Si, Sn substitutional, ground-state structure at each charge state q / HSE06 / change in defect formation energy at -1.5% volumetric strain under hydrostatic deformation, charge state 0 108 meV / change in defect formation energy at +1.5% volumetric strain under hydrostatic deformation, charge state 0 -105 meV / formation energy at -2% (001) biaxial strain relative to the unstrained crystal, q = 0 180 meV / formation energy at +2% (001) biaxial strain relative to the unstrained crystal, q = 0 -177 meV / ΔE_f (q = 0) at -1% strain under uniaxial stress along [110] 42 meV / ΔE_f (q = 0) at +1% strain under uniaxial stress along [110] -42 meV